DFT results

Within r²SCAN0, monoclinic AgAlS₂O₈ [C2/m] is found to have a computed bandgap energy of 6.63 eV.
Within PBEsol, orthorhombic MgY₂O₄ [Cmce] is found to have a computed bandgap energy of 3.99 eV.
monoclinic Hf₃SnC₄ [Pm] (constrained to the Ge₃SnC₄ lattice) was studied in HSE06, where its computed bandgap energy equals 0.00 eV.
orthorhombic Pb₃S₂Te [Immm] was studied in HSE06, where its computed bandgap energy equals 0.71 eV.
Within HSE06, tetragonal Ba₂Ca₂PBiS [I4mm] is found to have a computed bandgap energy of 0.97 eV.
monoclinic PbVO₃ [P2₁/m] was studied in B1WC (remark: doubtful), where its computed bandgap energy equals 2.31 eV.
Within r2SCAN, monoclinic CsRbNa₂Cd₂O₄ [C2] (+2.4% (001) biaxial strain, out-of-plane dimension fixed) is found to have a computed bandgap energy of 1.69 eV.
In2TiS3 [P21/m] was studied in HSE06, where its computed bandgap energy equals 0.00 eV.
Ti2PtAl3 [R-3m] was studied in TASK, where its computed bandgap energy equals 0.00 eV.
orthorhombic C₅H₇Cl₂N₅ [Pnma] was studied in HSE06+D3, where its computed bandgap energy equals 3.98 eV.
Within HSEsol+SOC, trigonal Ba₂NiAg₃Si₂ [P3m1] (under 2 GPa) is found to have a computed bandgap energy of 0.00 eV.
Within HSEsol, trigonal La₃YLu₂O₉ [P3m1] is found to have a computed bandgap energy of 5.29 eV.